anti-CdI2-type dititanium monoxide, silver substitutional on titanium, 1/18 substitution by r2SCAN meta-GGA => density of states within about 0.4 eV of the Fermi energy 0.457 states/eV per atom
Bi3Zr4 [#220] by TM => density of states within about 0.4 eV of the Fermi energy 0.794 states/eV per atom
Co5Ge3 [#193], lead substitutional on germanium, 1/12 substitution by optPBE-vdW => density of states within about 0.4 eV of the Fermi energy 1.000 states/eV per atom, spin polarisation in the vicinity of the Fermi level -50.50 %, net spin magnetization integrated over the cell 14.68 μB, max. atomic spin moment m_s 1.116 μB
ZnIr6Ti5 [#12], neutral zinc on the iridium site (next to 4 Ir, 6 Ti and 2 Zn), cell size N_atoms = 24 by HSE06 hybrid DFT => density of states within about 0.4 eV of the Fermi energy 0.438 states/eV per atom
chromium titanium aluminium carbide [#194] by r2SCAN+rVV10 => density of states within about 0.4 eV of the Fermi energy 0.474 states/eV per atom, spin polarisation in the vicinity of the Fermi level 38.47 %, max. atomic spin moment m_s 1.795 μB
Au8Ca3Si3 [#2], neutral silicon monovacancy (5-fold site), cell size N_atoms = 28 by DFT (PBEsol) => density of states within about 0.4 eV of the Fermi energy 0.347 states/eV per atom
Pd8CoFeMn [#8] by r2SCAN meta-GGA => density of states within about 0.4 eV of the Fermi energy 0.613 states/eV per atom, spin polarisation in the vicinity of the Fermi level -36.83 %, max. atomic spin moment m_s 4.053 μB
AgAu6Mg [#187] by MS2 => density of states within about 0.4 eV of the Fermi energy 0.306 states/eV per atom
Rh4ZrY3 [#123], neutral rhodium monovacancy (8-fold site), cell size N_atoms = 32 by HISS => density of states within about 0.4 eV of the Fermi energy 0.426 states/eV per atom
Al3Ni9C [#123], lead substitutional on aluminum (site 1 of 2), 16.7% Pb substitution by HISS (remark: doubtful: the average over energy may be far from the value at the Fermi level itself, and can even change the other way) => density of states within about 0.4 eV of the Fermi energy 0.323 states/eV per atom
SnGaPt4 [#123], neutral tin monovacancy, cell size N_atoms = 24 by HSE03 => density of states within about 0.4 eV of the Fermi energy 0.332 states/eV per atom
chromium aluminium carbide MAX phase [#194] by r2SCAN+rVV10 => density of states within about 0.4 eV of the Fermi energy 0.772 states/eV per atom